one-shot HSE06 on r2SCAN+rVV10 orbitals and geometries run on freestanding (101)-oriented Hf0.5Zr0.5O2 thin film 12 cation layers thick, cut from the ferroelectric orthorhombic Pca2_1 phase, polar c axis, layer-by-layer Hf/Zr ordering, OH⁻ and H⁺ adsorbed on the positive and negative faces respectively, each at 1 per 37 Å² (remark: not checked against measurements; sensitive to the arrangement of H; the k-mesh can miss a band edge) finished: electron affinity χ of the positively poled surface, referenced to the bulk conduction band minimum = 1.36 eV, bulk-based EA of the negatively polarized surface = 0.94 eV
LAK on r2SCAN geometries run on Ga2O3 in the amorphous state, Ga atom (bonded to 4 O; 3.76 Å from the defect) at interstitial H (charge +1; as a hydroxyl; nearest metals Ga at 2.5 Å, Ga at 2.6 Å, Ga at 2.6 Å, Ga at 3.2 Å and Ga at 3.3 Å) (remark: such values missed their lab check; a learned potential made the glass) finished: ⁷¹Ga C_Q = -7.7 MHz
PBEsol on HSE06 geometries run on 4H-SiC [P63mc], B_C-H_i, 4H polytype, charge -1, spin 1/2, on the quasi-cubic site of C, about Cs symmetry, nucleus: Si with 1 H at 1.70 Å, 3 C at 1.87 to 1.89 Å and 1 B at 1.99 Å, 1.7 Å from the atom with the most spin (remark: this charge is never the stable one; rough, as it's sensitive to the k-mesh; the isotropic part lacks core polarization) finished: ²⁹Si a_iso = -123 MHz, axial spin-dipolar term b of the ²⁹Si A-tensor (A∥ = a_iso + 2b) = -2.17 MHz
ωB97M-V//ωB97X-D3(BJ) run on gaseous PdCp(NH2)⁺, cation of: amido(cyclopentadienyl)palladium finished: multiplicity of the electronic ground state = 2
r2SCAN-D4//ωB97X-D3(BJ) run on gas-phase dissociative ionization e⁻ + Ru(allyl)I(CO) → Ru(allyl)(CO) + I⁺ + 2 e⁻ (remark: not checked against measurements; includes a large, rough spin-orbit shift) finished: 0 K thermochemical threshold energy = 13.44 eV
rev-vdW-DF2 run on adsorbed CCCO on Ru(10-15) finished: minimum adsorbate–surface C–Ru distance = 2.00 angstrom, longest C–C bond in the adsorbed species = 1.42 angstrom, C–O bond length in the adsorbate = 1.20 angstrom
PBEsol ΔSCF on r2SCAN+rVV10 geometries run on amorphous HfO2 with 6.7 OH per nm², C atom (bonded to H, C and N; one of 2 alike) of intact adsorbed 1,3-dimethylimidazol-2-ylidene, coverage 0.84 per nm² (remark: its lab check passed, but had no case like this; one small patch, and a learned potential made the glass) finished: C 1s core-level binding energy (CLBE, from the surface's pre-adsorption vacuum level, aligned to one measured peak) = 290.74 eV
HSE06 on r2SCAN geometries run on amorphous InGaZnO4 (cooled at 3 K/ps), O atom (bonded to 3 In and 1 Ga; 3.94 Å from the defect) at interstitial H (charge +1; as a hydroxyl; nearest metals Ga at 2.3 Å, In at 2.5 Å, In at 2.8 Å, In at 3.1 Å and Zn at 3.2 Å) (remark: such values missed their lab check; a learned potential made the glass) finished: ¹⁷O NMR quadrupolar coupling parameter C_Q = 3.01 MHz
r2SCAN+rVV10 run on clean tungsten (110) surface, reaction HfCl4 → HfCl3* + Cl* at a full inhibitor layer of C6H6 (bound by C6H6 → C6H5* + ½ H2; 2.7 per nm²), less one molecule per cell,, lateral cell area: 1.48 nm² (remark: not checked against measurements) finished: reaction energy to the adsorbed products, relative to the separated reactants = -2.89 eV
optB88-vdW on rev-vdW-DF2 geometries run on bare wurtzite ZnO(10-10), ordered monolayer of the phosphonic acid C18H39O3P (R-PO(OH)2 → RPO3H* + H*, R = octadecyl, H* on a surface anion), grafting density 3.98 molecules/nm², 2 per simulation cell (remark: not checked against measurements; a proton has passed between the heads, so the equation gives their average form) finished: monolayer formation energy per molecule from the uncoated substrate and the vapor (negative values favorable) = -5.08 eV
scalar-relativistic r2SCAN run on isolated Sc⁰–Ag⁰ atom pair, most stable electronic state found finished: energy spacing of the two most stable electronic configurations identified at an interatomic distance of 1.3 Å = 0.07 eV, energy spacing of the two most stable electronic configurations identified at an interatomic distance of 1.4 Å = 0.06 eV, energy spacing of the two most stable electronic configurations identified at an interatomic distance of 1.5 Å = 0.14 eV, energy spacing of the two most stable electronic configurations identified at an interatomic distance of 1.6 Å = 0.25 eV, energy spacing of the two most stable electronic configurations identified at an interatomic distance of 1.8 Å = 0.27 eV, energy spacing of the two most stable electronic configurations identified at an interatomic distance of 2 Å = 0.20 eV
DFT-r2SCAN run on Al substitution for Si at the (131) TB of C54 TiSi2, most stable site, one solute atom per 0.73 nm², with a the shortest axis and c the longest finished: d_min(Al-Si) at the Al solute = 2.53 angstrom, d_min(Al-Ti) at the Al solute = 2.67 angstrom, q_Bader of the Al solute = 1.18 e, V_Voronoi of the Al solute = 14.5 Å³
binary-encounter-Bethe (BEB) theory on Hartree-Fock orbitals with an ωB97M-V threshold run on gaseous GaHBr2, name: dibromohydridogallium (remark: not checked against measurements) finished: maximum total electron-impact ionization cross section = 10.9 Å², incident electron energy at maximum ionization cross section = 64 eV
LAK on r2SCAN geometries run on amorphous In-Ga oxide (In:Ga = 2:1), O atom (bonded to 2 In and 1 Ga; 3.47 Å from the defect) at interstitial H (charge +1; as a hydroxyl; nearest metals Ga at 2.3 Å, Ga at 2.5 Å, In at 2.7 Å, In at 3.1 Å and In at 3.3 Å) (remark: such values missed their lab check; a learned potential made the glass; includes a lasting rearrangement of the glass) finished: ¹⁷O NMR quadrupolar coupling parameter C_Q = 4.97 MHz
HSE06 on r2SCAN geometries run on Ga-Zn-O in the amorphous phase (Ga:Zn at. ratio 2:1), O atom (bonded to 3 Ga at 1.84 to 1.95 Å), melt-quench model no. 1, without defects (remark: such values missed their lab check; a learned potential made the glass) finished: ¹⁷O NMR quadrupolar coupling parameter C_Q = 5.08 MHz
r2SCAN+rVV10 run on H-terminated Si(111), reaction H* + H* → H2(g) (recombinative desorption) at two neighbouring top atoms (Si-H and Ge-H), 1.15 nm² slab cell (remark: this method missed its lab check on barriers) finished: E_act = 2.14 eV, ΔE‡_rev (adsorbed products) = 0.13 eV, overall energy barrier including desorption (largest rise from any state to a later one) = 2.14 eV
rev-vdW-DF2//r2SCAN+rVV10 run on initially pristine α-Al2O3(0001) with HBr adsorbed at 2.9 nm⁻², removal of one surface atom as AlBr3(g), lateral cell area of 1.37 nm² (remark: not checked against measurements; an upper bound) finished: removal energy at the easiest site found, with any ligands taken from the surface = 7.09 eV
DD-PBE0 on HSE06 geometries run on diamond cubic Si [Fd-3m], Cr_i, charge +1, spin 5/2, about Td symmetry, nucleus: Cr with 10 Si at 2.47 to 2.76 Å, part of the defect and with the most spin (remark: transition-metal guests' couplings missed their lab check; the orbital term is left out, and may be large) finished: A_iso(⁵³Cr) = 15.3 MHz, chromium-53 anisotropic hyperfine coupling T (A∥ = a_iso + 2T) = 0.00 MHz
RPBE//r2SCAN+rVV10 run on Cu(111) with one atom added on the surface, reaction Cu(hfac)(PMe3)* → Cu(hfac)(PMe3)(g) at the added Cu atom (originally bonded to 3 Cu), lateral cell area of 1.37 nm² (remark: not checked against measurements; a state may be metastable) finished: desorption energy of the volatile etch product = -0.40 eV
r2SCAN ΔSCF on r2SCAN+rVV10 geometries run on clean RuAl(110), surface Ru atom (bonded to 6 Al and 4 Ru, and to Cl of the adsorbate; 0.1 Å above the adsorbate-free surface's top heavy atom; one of 3 alike) beside reacted GaCl3 (split into ClGa (on Ru) and 2 × Cl (on Al and Ru)), surface concentration Γ = 1.00 nm⁻² (remark: its lab check passed, but had no case like this; its calibration, in a metal, may not carry over; other products may be lower) finished: Ru 3d5/2 core-level binding energy (CLBE, Fermi-level reference, aligned to one measured peak) = 278.64 eV
PBE0-D3(BJ)//ωB97X-D3(BJ) run on polar dissociation of an isolated SbOCl2 molecule to SbCl2⁺ and O⁻ by electron impact (remark: not checked against measurements) finished: 0 K thermochemical threshold energy = 9.89 eV
r2SCAN+rVV10 run on dried a-SiO2 with strained, exposed Si sites and 1.4 free OH/nm², reaction Si3H8 → SiH2(SiH3)* + SiH3* (opening one of the surface's Si-O bonds), lateral cell area: 1.45 nm² (remark: this method missed its lab check on barriers; one patch of a glass that a learned potential made; the slab has a lower form) finished: activation barrier from the adsorbed state = 1.13 eV, apparent barrier (transition state vs. separated reactants) = 0.56 eV
RPBE run on a 5-atom Mo cluster on bare θ-TaN(0001), ending in Ta, lowest form found, unreacted with the surface (remark: the same calculation in r2SCAN+rVV10 missed its lab check) finished: average adatom–adatom binding energy per atom of the cluster, isolated-adatom reference (positive = attractive) = 0.35 eV, reaction energy for cluster(N) → cluster(N−1) + isolated adatom, all adsorbed = 0.14 eV, ΔE per atom relative to bulk metal = 0.54 eV, E_b = (E_slab + n E_atom − E_cluster/slab)/n = 5.11 eV, energy to split into supported clusters of 3 and 2 atoms = 0.11 eV
B3LYP-D4/C-PCM run on the intermediate in the aqueous cleavage of the Si-N bond of Si(CH3)(OH)2-NHSiH3 (a cluster model of SiCN) by HF2⁻, 3 further explicit waters, etchant at 1 mol/L, associative path; at this point: adduct finished: Si–N distance to the leaving group = 2.182 angstrom, new Si–F bond length = 1.702 angstrom, entering group–reaction centre–leaving group bond angle = 175 degrees